First-principles data

AlSnAsO4 [#26] by r2SCAN+rVV10 => ΔEf -2.11 eV/atom
BaCu3Ga5 [#127] by DFT (r2SCAN) => ΔEf -0.25 eV/atom
MgSeO3 [P-1] by r2SCAN+rVV10 => ΔEf -1.77 eV/atom; vs experiment: MgSeO3 (phase not stated): formation enthalpy = -899.75 kJ/mol (298 K)
Fe4VSe5 [#11] by r2SCAN+rVV10 => ΔEf -0.49 eV/atom
ScNiAg3Bi3 [Amm2] by r2SCAN+rVV10 => ΔEf -0.23 eV/atom
BaFeSn [#51] by DFT (r2SCAN) => ΔEf -0.49 eV/atom
Mn2WO5 [#71] by r2SCAN+U => ΔEf -1.98 eV/atom
YSeF [#166] by r2SCAN+rVV10 => ΔEf -3.20 eV/atom
In2Tc2O7 [Fd-3m] by DFT (r2SCAN) => ΔEf -1.71 eV/atom
TcN [#221] by DFT (r2SCAN) => ΔEf -0.10 eV/atom
CsNa2YAl2V8Si14O46 [#1] by r2SCAN+U+rVV10 => ΔEf -2.89 eV/atom
Be3(BO3)(CO3)(OH) [#4] by hybrid DFT (HSE06) => ΔEf -2.26 eV/atom